formula & space group & method & result \\
\hline
Ba5 Pd1 Sr1 & Immm & r2SCAN & plasma frequency 1.79 eV; rms Fermi velocity 3.13 ×10⁵ m/s; resistivity times mean free path 50.3 ×10⁻¹⁶ Ω m²; lowest plasma frequency 1.32 eV; highest plasma frequency 2.11 eV; resistivity times mean free path along best axis 37.3 ×10⁻¹⁶ Ω m² \\
BaSr3Ni & I4mm & r2SCAN+rVV10 & plasma frequency 1.57 eV; rms Fermi velocity 2.45 ×10⁵ m/s; resistivity times mean free path 55.0 ×10⁻¹⁶ Ω m²; lowest plasma frequency 1.48 eV; highest plasma frequency 1.73 eV; resistivity times mean free path along best axis 44.9 ×10⁻¹⁶ Ω m² \\
Ni1 Te2 Zr1 & Cmce & r2SCAN+rVV10 & plasma frequency 1.79 eV; rms Fermi velocity 3.95 ×10⁵ m/s; resistivity times mean free path 62.6 ×10⁻¹⁶ Ω m²; lowest plasma frequency 1.14 eV; highest plasma frequency 2.13 eV; resistivity times mean free path along best axis 46.0 ×10⁻¹⁶ Ω m² \\
Ca3PdSn3 & C2/m & r2SCAN & plasma frequency 2.83 eV; rms Fermi velocity 5.30 ×10⁵ m/s; resistivity times mean free path 34.3 ×10⁻¹⁶ Ω m²; lowest plasma frequency 1.90 eV; highest plasma frequency 3.92 eV; resistivity times mean free path along best axis 19.0 ×10⁻¹⁶ Ω m² \\
Ag1 Cu4 Y5 & P4/mmm & r2SCAN & plasma frequency 4.88 eV; rms Fermi velocity 5.99 ×10⁵ m/s; resistivity times mean free path 12.6 ×10⁻¹⁶ Ω m²; lowest plasma frequency 4.59 eV; highest plasma frequency 5.02 eV; resistivity times mean free path along best axis 11.5 ×10⁻¹⁶ Ω m² \\
Pd4Pt3In & C2/m & r2SCAN & plasma frequency 3.91 eV; rms Fermi velocity 2.92 ×10⁵ m/s; resistivity times mean free path 11.2 ×10⁻¹⁶ Ω m²; lowest plasma frequency 3.64 eV; highest plasma frequency 4.07 eV; resistivity times mean free path along best axis 10.3 ×10⁻¹⁶ Ω m² \\
Ba3 Fe2 O9 Sc1 & P-3m1 & r2SCAN+U & plasma frequency 2.05 eV; rms Fermi velocity 2.92 ×10⁵ m/s; resistivity times mean free path 39.3 ×10⁻¹⁶ Ω m²; lowest plasma frequency 2.04 eV; highest plasma frequency 2.06 eV; resistivity times mean free path along best axis 39.3 ×10⁻¹⁶ Ω m² \\
B1 Ir1 Mg1 Rh2 & P4/mmm & r2SCAN & plasma frequency 4.53 eV; rms Fermi velocity 4.64 ×10⁵ m/s; resistivity times mean free path 11.4 ×10⁻¹⁶ Ω m²; lowest plasma frequency 4.52 eV; highest plasma frequency 4.53 eV; resistivity times mean free path along best axis 11.4 ×10⁻¹⁶ Ω m² \\
Ag2 Ni1 Y8 & Cm & r2SCAN & plasma frequency 1.74 eV; rms Fermi velocity 1.93 ×10⁵ m/s; resistivity times mean free path 34.2 ×10⁻¹⁶ Ω m²; lowest plasma frequency 1.38 eV; highest plasma frequency 2.14 eV; resistivity times mean free path along best axis 24.7 ×10⁻¹⁶ Ω m² \\
Ru2AlGe & Fm-3m & r2SCAN & plasma frequency 6.57 eV; rms Fermi velocity 6.88 ×10⁵ m/s; resistivity times mean free path 9.37 ×10⁻¹⁶ Ω m² \\
Ag1 Al4 Y5 & P4/mmm & r2SCAN & plasma frequency 2.86 eV; rms Fermi velocity 3.90 ×10⁵ m/s; resistivity times mean free path 26.8 ×10⁻¹⁶ Ω m²; lowest plasma frequency 1.95 eV; highest plasma frequency 3.21 eV; resistivity times mean free path along best axis 20.9 ×10⁻¹⁶ Ω m² \\
Al5 Pd1 Sc6 & Cmmm & r2SCAN & plasma frequency 2.64 eV; rms Fermi velocity 2.90 ×10⁵ m/s; resistivity times mean free path 22.7 ×10⁻¹⁶ Ω m²; lowest plasma frequency 2.03 eV; highest plasma frequency 3.13 eV; resistivity times mean free path along best axis 16.1 ×10⁻¹⁶ Ω m² \\